DFT results

Ir(CF₃C(O)CC(CF₃)O)(CO)₂ adsorbed on the Ir(100) surface by rev-vdW-DF2 → minimum Ir-Ir bond length between adsorbate and surface 2.68 Å, shortest O-Ir distance (adsorbate O, surface Ir) 2.07 Å, shortest C-Ir distance (adsorbate C, surface Ir) 2.05 Å, longest intra-adsorbate Ir-C bond length 2.21 Å, longest intra-adsorbate C-O bond length 1.42 Å, maximum C-C bond length within the adsorbate 1.55 Å